Calculated properties

N atom adsorbed on the W(110) surface by rev-vdW-DF2 -> shortest bond from adsorbate N to surface W 1.98 Å